DFT results

Task: estimate the DFT-LDA result for WAs in P63mc (remark: doubtful).
Answer: ⟨v_F⟩ 3.571 10⁵ m/s